Simulation summary

We ran DFT-r2SCAN on AuPt$_{5}$ (C2/m) and found that its electronic density of states at the Fermi level N(E$_{F}$) is 1.42 per eV per atom.
When ZnGa5Al4 (C2/m) is calculated with DFT-r2SCAN, the electronic density of states at the Fermi level N(E$_{F}$) is 0.36 per eV per atom.
We ran DFT-r2SCAN on Sr2MgNi2 (Immm) and found that its electronic density of states at the Fermi level N(E$_{F}$) is 0.53 per eV per atom.
We ran DFT-r2SCAN on CdPd$_{3}$H (Pm$\bar{3}$m) and found that its electronic density of states at the Fermi level N(E$_{F}$) is 0.55 per eV per atom.